Computed values

Ta3RuN4 (P-6m2) / r²SCAN-L / DOS within ~0.2 eV of EF: 0.494 states/eV per atom